First-principles data

* Rb2PbCeSe4 [P2/m]: r2SCAN+rVV10 E_f -1.47 eV atom⁻¹